With r2SCAN+rVV10, we obtain for an O atom (in O2S; bonded to S, and to Si of the surface) of reacted SO2 (inserted into a surface Si-Si bond) on silicon (100) surface in the 2×1 reconstruction with one hydrogen atom bonded to each dimer atom (coverage 0.85 per nm²) (remark: other products may be lower) a d(O–S) of 1.66 Å, an O–Si(surf) bond length of 1.67 Å and a perpendicular height above the outermost heavy atom of the adsorbate-free substrate of 1.2 Å.

With r2SCAN meta-GGA, we obtain for a Zn atom (bonded to 4 O; 3.43 Å from the defect) (the higher in coupling of 2 such) at an O vacancy holding two H (charge 0; as two H on metals; the missing O was bonded to 3 In; nearest metals In at 2.0 Å, In at 2.3 Å, In at 2.8 Å, Zn at 3.5 Å and Zn at 3.6 Å) in amorphous In-Zn oxide (In:Zn = 1:5) (remark: such values missed their lab check; a learned potential made the glass) a ⁶⁷Zn quadrupole coupling constant (C_Q) of 33.4 MHz and an electric-field-gradient (EFG) asymmetry η of 0.22.

With collision-limit rate theory on PBE0-D3(BJ)//ωB97X-D3(BJ), we obtain for the gas-phase formation of TiHI3 and Al(CH3)2I from TiI4 and AlH(CH3)2 via ligand exchange (remark: not checked against measurements; no saddle was found, and the real rate may be far lower) a log10 of an upper bound on the high-pressure-limit rate coefficient in cm³ molecule⁻¹ s⁻¹ at 100 °C of -10.2, a log10 of an upper bound on the high-pressure-limit rate coefficient in cm³ molecule⁻¹ s⁻¹ at 200 °C of -9.8, a log10 of an upper bound on the high-pressure-limit rate coefficient in cm³ molecule⁻¹ s⁻¹ at 300 °C of -9.6 and a log10 of an upper bound on the high-pressure-limit rate coefficient in cm³ molecule⁻¹ s⁻¹ at 400 °C of -9.5.

With harmonic transition-state theory on r2SCAN+rVV10//rev-vdW-DF2, we obtain for the reaction Ru(C2H5)Cp(CO)2* → Ru(CH3CH)Cp(CO)2* + H* on Ru(0001) (remark: the same calculation in rev-vdW-DF2 missed its lab check on barriers) a log10 of the rate constant of the forward reaction in s⁻¹ at 200 °C of 11.9, a log10 of the rate constant of the forward reaction in s⁻¹ at 300 °C of 12.1, a log10 of the rate constant of the forward reaction in s⁻¹ at 400 °C of 12.3, a base-10 logarithm of the per-site reverse rate constant in s⁻¹ at 300 °C and unit coverages of 3.8 and a log10 of the reaction probability per gas-surface collision at 300 °C of 0.0.

With RPBE//rev-vdW-DF2, we obtain for the reaction Ni(acac)2* → Ni(acac)* + acac* on Si-terminated NiSi2(111) (acac: acetylacetonate) (remark: no saddle, and the path may rise further; the reactant is unbound in this method, so this means little) a barrier along the proposed path, relative to the adsorbed reactant of 0.58 eV.

Calculations on an O atom (bonded to 1 In, 1 Ga and 2 Zn at 1.90 to 2.21 Å) in amorphous InGaZnO<sub>4</sub> (a-InGaZnO<sub>4</sub>) (defect-free, quenched sample 7) with r2SCAN meta-GGA (remark: such values missed their lab check; a learned potential made the glass) yield a nuclear quadrupole coupling constant C_Q of ¹⁷O of 1.75 MHz and an electric-field-gradient (EFG) asymmetry η of 0.42.

Calculations on the planar-constrained layered hexagonal phase of AlN with 4.17% of the cations replaced by Be and 4.17% of the anions by O (stress-free, one quasi-random Al46Be2N46O2 cell) with r2SCAN+rVV10 (remark: not checked against measurements) yield a total energy difference with respect to the wurtzite phase of 222.9 meV per formula unit.

With HSE06 hybrid DFT, we obtain for a Mo atom occupying an Y lattice site in Al<sub>3</sub>N<sub>4</sub>Y (Cm) (an ordered alloy) (remark: less sure for a partly filled d or f shell; the host's gap may be too narrow) a triple donor level (3+/2+) above E<sub>v</sub> of 1.01 eV, a triple donor level (3+/2+) below E<sub>c</sub> of 2.73 eV, a double donor level (2+/+) above E<sub>v</sub> of 1.92 eV, a double donor level (2+/+) below E<sub>c</sub> of 1.82 eV, a donor level (+/0) above E<sub>v</sub> of 2.89 eV and a donor level (+/0) below E<sub>c</sub> of 0.85 eV.

With r2SCAN+rVV10, we obtain for P_S defect in a free-standing GaS monolayer a thermodynamically stable charge state with the Fermi level at mid-gap of -1 e.

With r2SCAN-D4//ωB97X-D3(BJ), we obtain for the gas-phase ion-pair formation e⁻ + Sn(OEt) → Sn⁻ + OEt⁺ (rearranged) + e⁻ (remark: not checked against measurements) a minimum energy thermochemically required for the reaction at 0 K of 8.12 eV.

With PBEsol (partly with r2SCAN force constants) + T-matrix and Boltzmann transport, we obtain for H on N's site in BN (F-43m) (charge -2, H relaxed off the site, like an interstitial beside a vacancy, no free-carrier scattering, 1e20 defects/cm³) (remark: the same calculation in r2SCAN missed its lab check on dopants that give free carriers; from a small supercell, whose images affect the defect strongly; rough, as a distortion around the defect is nearly unstable) an average phonon-defect relaxation rate 1/τ at 3 THz, mass mismatch only of 0.024 ns⁻¹, an average phonon-defect relaxation rate 1/τ at 4 THz, mass mismatch only of 0.074 ns⁻¹, an average phonon-defect relaxation rate 1/τ at 6 THz, mass mismatch only of 0.36 ns⁻¹, an average phonon-defect relaxation rate 1/τ at 8 THz, mass mismatch only of 1.1 ns⁻¹, an average phonon-defect relaxation rate 1/τ at 12 THz, mass mismatch only of 4.9 ns⁻¹ and an average phonon-defect relaxation rate 1/τ at 16 THz, mass mismatch only of 18 ns⁻¹.

Calculations on a 5-atom Cu cluster on a θ-TaN(0001) slab whose next N plane is replaced entirely by NH (lowest heaped or upright form) with DFT (PBEsol) (remark: an idealized termination) yield a closest Cu···Cu contact within the cluster of 2.29 Å, a shortest adsorbate–N(surface) distance of 2.02 Å, a total Bader charge of the cluster of 0.44 e, a Hirshfeld-partitioned net spin moment on the supported cluster of 0.0 Bohr magnetons and an adhesion energy from a single-point free-cluster reference at the supported geometry (positive if bound) of 2.75 eV.

With r2SCAN + Landauer transport, we obtain for the fcc Cu(111) / δ-Ni2Si(010) junction (listed from the bottom up, matched at 20:3 surface cells, strained by up to 2.3%, each crystal's close-packed rows turned from the last one's by 1°) (remark: this method missed its lab check on sharp joins of pure metals; an idealized interface; may not be converged) an area-normalized resistance of 0.943 fΩ m², an electron reflection coefficient R (mean), bottom Cu side incidence of 60.0 %, a R̄ (incident from the upper Ni<sub>2</sub>Si) of 24.5 % and a ballistic Landauer conductance per unit area of 0.4478 ×10¹⁵ S/m².

Calculations on one HCl molecule in carbon-doped oxide (SiCOH) with two CH3 for every three Si (amorphous Si<sub>27</sub>C<sub>18</sub>O<sub>45</sub>H<sub>54</sub> model) (at one cell's bottleneck, centred 1.82 Å from the nearest atom of the undisturbed glass, closest contact H to H 2.24 Å, at the transition state) with r2SCAN+rVV10 (remark: the glass is a bond-switching model; a lower path may be missing) yield a net charge of the molecule from Bader analysis of 0.00 e, a bond length r of the molecule of 1.284 Å, a maximum displacement magnitude among the glass matrix atoms of 1.28 Å and a glass strain energy of 0.26 eV.

Calculations on a single Ga-for-Mo substitution 1.1 Å under the terminating Si plane of tetragonal MoSi<sub>2</sub>(112) (Ga relaxes off the site) with rev-vdW-DF2 (remark: this method missed its lab check on pure metals) yield an E<sub>form</sub>(Ga_Mo) with respect to GaH<sub>3</sub>(g) − 3/2 H<sub>2</sub>(g) and solid Mo of 1.08 eV and a seg. energy (ref. like site at depth 5.0 Å, negative favors this site) of -1.08 eV.

With PBEsol molecular dynamics, we obtain for one impact of a neutral 30 eV Ar atom on graphite cut parallel to the (0001) plane (incident along the normal, aimed at a point 0.1 Å from the middle of the widest gap between the top atoms, on a line that passes 1.32 Å from C at the top and 1.36 Å from C at the top, slab at 0 K) (remark: not checked against measurements; one trajectory, not a mean) a final count N<sub>broken</sub> of broken slab bonds of 0.00.

Calculations on InP (indium phosphide) (F-43m) (in biaxial tension in (111), equal strains in the plane, free along its normal) with r2SCAN meta-GGA yield a change in volume when biaxially strained by 0.8% of 1.1 %, a change in volume when biaxially strained by 2% of 2.8 %, a change in volume when biaxially strained by 4% of 5.8 %, a change in volume when biaxially strained by 6% of 8.8 %, a change in volume when biaxially strained by 8% of 12.0 % and a change in volume when biaxially strained by 10% of 15.2 %.

With ωB97M-V//ωB97X-D3(BJ), we obtain for the gas-phase dissociation ZrCl4(NMe3) → ZrCl4 + NMe3 (remark: not checked against measurements) a D_0 of 1.06 eV.

Calculations on the ligand transfer F* + SiCl2(CH3)2 → Cl* + SiFCl(CH3)2, which hands Cl to a top Mg atom (originally bonded to 5 F) on MgF<sub>2</sub>(110) (1.58 nm² cell) with ωB97M-V//r2SCAN+rVV10 (remark: r2SCAN+rVV10 missed its lab check on barriers; the ligand ends on another atom) yield a max_(i<j) (E<sub>j</sub> − E<sub>i</sub>) along the reaction path, including desorption of 0.90 eV.

With r2SCAN+rVV10, we obtain for ClF<sub>3</sub> adsorbed on 4H-SiC(0001) with monolayer OH termination of the top Si atoms (coverage 1.02 per nm², intact) (remark: not checked against measurements; an idealized termination) a ΔE<sub>ads</sub> (negative means binding) of -0.53 eV.

With ωB97X-D3(BJ) (ωB97X-V for some structures), we obtain for the vapor-phase ligand metathesis of MoF<sub>6</sub> with AlI<sub>3</sub> giving MoF<sub>5</sub>I and AlFI<sub>2</sub> an entropy of the singlet transition state for step 2 of 2 relative to the separated reactants at 298 K and 1 bar of -152.6 J/(mol K) and a vibrational zero-point term in H(TS) − H(separated reactants) for elementary step 2 of 2 along the singlet route of 1.6 kJ mol⁻¹.

With B3LYP-D4/C-PCM with no outer waters, we obtain for the neutral complex [Ag(NO<sub>3</sub>)(H<sub>2</sub>O)<sub>3</sub>] in water (distorted tetrahedral, singlet, ligand bound by 1 O; ligand, in any protonation state: nitrate) a r(Ag–O_lig) of 2.537 Å, a shortest bond distance between silver and an aqua ligand of 2.336 Å and an Ag–H2O bond length (max) of 2.412 Å.

Calculations on the reaction O-H* + AlMe2(OiPr) → O-AlMe2* + iPrOH (first ligand exchange) on α-cristobalite SiO<sub>2</sub>(101) with a single-silanol surface concentration of 4.9 × 10¹⁴ cm⁻² (1.63 nm² cell) with rev-vdW-DF2//r2SCAN+rVV10 (remark: r2SCAN+rVV10 missed its lab check on barriers) yield an activation energy from the adsorbed state of 0.19 eV, an E<sub>TS</sub> relative to the separated reactants of -1.27 eV, an E(TS) − E(adsorbed products) of 0.71 eV and an effective activation barrier E<sub>eff</sub> (maximum height of any state above any preceding state, desorption included) of 1.27 eV.

Calculations on Al(CH3)2Cl/GaSb(110) (clean surface) (coverage 0.63 per nm², intact) with r2SCAN+rVV10 (remark: this method missed its lab check) yield an adsorption energy referenced to half a gas-phase [AlMe2Cl]2 molecule of -0.66 eV.

Calculations on a vacuum-separated HfO<sub>2</sub> (111) slab containing 5 cation layers and constructed from the monoclinic structure (space group P21/c) (with 2 H2O taken up on each face per 49 Å² cell) with r2SCAN+rVV10 (remark: not checked against measurements) yield an effective coordination number in cation layer 1 from the surface, averaged over both faces of 6.3, an effective coordination number in cation layer 2 from the surface, averaged over both faces of 6.6 and an effective coordination number in cation layer 3 from the surface, averaged over both faces of 6.8.

Calculations on Mo–Br bond cleavage in adsorbed MoBr, leaving Mo* and Br*, on Mo<sub>5</sub>Si<sub>3</sub>(110) with Si termination with RPBE//rev-vdW-DF2 (remark: the barrier may be too low, as DFT didn't follow the whole path) yield a forward barrier E<sub>a</sub>,fwd, referenced to the adsorbed reactant of 1.15 eV.

Calculations on an O atom (in O2; bonded to O, and to Ir of the surface) of reacted O3 (split into O2 (on Ir) and O (on Ir)) on (2×2)-O_fcc/Ir(111) at θ_O = 0.25 (coverage 0.98 per nm²) with r2SCAN+rVV10 (remark: other products may be lower) yield an O–O bond length of 1.42 Å, an O–Ir(surf) bond length of 1.99 Å and a perpendicular height above the outermost heavy atom of the adsorbate-free substrate of 0.7 Å.

Calculations on Ir<sub>80</sub>Al<sub>20</sub> (amorphous) (melt-quenched) with DFT (PBEsol) (remark: a learned potential made the glass) yield a gravimetric density of 18.2 g/cm^3.

With PBEsol with a finer k-mesh on r2SCAN+rVV10 geometries, we obtain for a shorted capacitor of wurtzite Ga0.67Sc0.33N (0001) between Ti-ended TiN(111) electrodes (8 cation planes thick, ordered alloy with zigzag chains of the rarer cation, rock-salt TiN strained to fit the film, single domain) (remark: the same calculation in HSE06 missed its lab check; an interface reacted) a Φ<sub>n</sub> (P pointing away from the interface) of 1.13 eV, an electron injection barrier at the electrode to which the polarization points of 0.46 eV, a φ<sub>Bp</sub> at the interface where P points from the electrode into the film of 1.87 eV and a Schottky barrier for holes Φ<sub>Bp</sub> (P toward the contact) of 2.55 eV.

Calculations on In<sub>2</sub>LiRh (Fm-3m) with PBEsol + Boltzmann transport with electron-phonon scattering (remark: the same calculation in r2SCAN missed its lab check on Hall coefficients for a constant mean free path) yield a normal Hall coefficient at 295 K (low field, negative for n-type conduction) of 1.07 ×10⁻¹⁰ m³/C and a Hall mobility limited by electron-phonon scattering at T = 295 K of 13 cm² V⁻¹ s⁻¹.

Calculations on SiH<sub>3</sub>SiH<sub>2</sub>SiH<sub>2</sub> adsorbed on the Si-terminated (111) face of C54-type TiSi<sub>2</sub> after preadsorption of 10.3 Cl atoms per nm² (1.36 nm² cell) with rev-vdW-DF2 (remark: the surface itself rearranges; the layer rearranges into a lower form than its reference; the layer has a lower arrangement that the search missed; may include a further rebuilding of the surface) yield a shortest bond from adsorbate Si to surface Si of 2.35 Å, a nearest surface Ti distance from adsorbate Si of 3.10 Å, a nearest surface Ti distance from adsorbate H of 1.92 Å, a maximum Si-H bond length within the adsorbate of 1.57 Å and a d(Si–Si) in the adsorbate of 2.36 Å.

Calculations on GaN (P63mc) with O on 2.08% of the N sites (9.2×10²⁰ cm⁻³) (periodic array of neutral dopants, at the undoped r2SCAN lattice, no spin-orbit coupling) with r2SCAN meta-GGA (remark: not checked against measurements) yield an rms electron–impurity matrix element times supercell volume at momentum transfer 0.61 Å⁻¹, 1.21 eV from the band edge of 110 eV Å³.